Crystal  Case  Theory  Remark  Result
Si0.5Ge0.5(100)-(2×1), with one F on each dimer atom  etch step (*Si)2GeF2 + F(g) → (*Si)GeF3 + *Si• (F• breaking the Ge-Si back bond, from the Ge side; once the site has reacted with 1 F2), four-coordinate germanium site, initial bond distances 1.72 and 1.77 Å to fluorine, 2.39 and 2.40 Å to silicon, 1.22 nm² cell  r²SCAN+rVV10  its electronic state is in doubt; one random arrangement of the alloy; the etchant has already bound at the start; the saddle may be that of another motion  zero-point correction to the activation barrier (from the start of the path) -0.03 eV
(2×1)-reconstructed Si(100) carrying one F on every dimer atom  etch step (*Ge)2SiF2 → the surface without it + SiF2(g) (SiF2 leaving; once the site has reacted with 1 F2; Ge in place of two of the site's Si neighbours), surface area of 1.18 nm² per cell  r²SCAN+rVV10  the saddle covers only part of the step  zero-point correction to the activation barrier -0.08 eV
low-cristobalite SiO2(101) with 4.9 single silanol groups per square nanometre  reaction O-H* + Si2H6 → O-SiH3* + SiH4 (first ligand exchange), A = 1.63 nm² per surface cell  r²SCAN+rVV10  -  zero-point correction to the activation barrier (from the adsorbed state) -0.08 eV; zero-point correction to the transition-state energy (relative to the separated reactants) -0.05 eV; zero-point correction to the adsorption energy before reaction 0.03 eV; zero-point correction to the reaction energy (from the separated reactants to the separated products) -0.04 eV
clean amorphous InGaZnO4 surface  reaction MoO2Cl2 → MoO2Cl* + Cl* (dissociative adsorption), in-plane supercell area of 1.16 nm²  r²SCAN+rVV10  one patch of a glass that a learned potential made  zero-point correction to the activation barrier (from the adsorbed state) -0.02 eV; zero-point correction to the transition-state energy (relative to the separated reactants) 0.01 eV; zero-point correction to the adsorption energy before reaction 0.03 eV; zero-point correction to the reaction energy (from the separated reactants to the product) 0.02 eV
β-Si3N4(0001) with a mixed termination of 6.0 OH nm⁻² and 6.0 NH nm⁻²  etch step (*N)2SiF2 + HF(g) + NH3(g) → (*N)SiF3 + *NH + NH3(g) (HF breaking the Si-N back bond, with NH3 as the proton's relay; once the site has reacted with 1 HF; the site also has a dative bond to *NH2), simulation cell of 1.50 nm²  r²SCAN+rVV10  a lower adsorbed state, with the proton already passed, may exist; a proton is already shared or passed in the adsorbed state; the saddle covers only a later part of the step; the surface is metastable, as it has a lower form  zero-point correction to the activation barrier (from the adsorbed state) 0.02 eV
otherwise Cl-covered Ge(001)-2×1  reaction SiHCl3(g) → SiHCl2* + Cl* (dissociative adsorption) at the two atoms of one dimer (bare Ge and bare Ge), 2.56 nm² cell  r²SCAN+rVV10  -  zero-point correction to the activation barrier (from the adsorbed state) -0.01 eV; zero-point correction to the transition-state energy (relative to the separated reactants) 0.01 eV; zero-point correction to the adsorption energy before reaction 0.02 eV; zero-point correction to the reaction energy (from the separated reactants to the product) 0.02 eV
W(110) with 0.9 Cl/nm² on the terrace  etch step *WO2 + *Cl → WO2Cl(g) (the W is an adatom, and takes Cl from the terrace), surface area of 1.13 nm² per cell  r²SCAN+rVV10  -  zero-point correction to the activation barrier -0.02 eV
4H-SiC(000-1) with H on all other sites  reaction SiH2Cl2(g) → SiH2Cl* + Cl* (dissociative adsorption) at two neighbouring top atoms (bare C and bare C), A = 0.98 nm² per surface cell  r²SCAN+rVV10  its electronic state is in doubt  zero-point correction to the activation barrier (from the adsorbed state) -0.03 eV; zero-point correction to the transition-state energy (relative to the separated reactants) -0.02 eV
clean (-111)-oriented slab of monoclinic ZrO2  ligand transfer O* + SO2Cl2 → O-SO2Cl* + Cl*, which hands Cl to a top Zr atom (originally bonded to 6 O), surface area of 1.33 nm² per cell  r²SCAN+rVV10  -  zero-point correction to the activation barrier (from the adsorbed state) -0.02 eV; zero-point correction to the transition-state energy (relative to the separated reactants) 0.01 eV; zero-point correction to the adsorption energy before reaction 0.03 eV; zero-point correction to the reaction energy (from the separated reactants to the product) 0.06 eV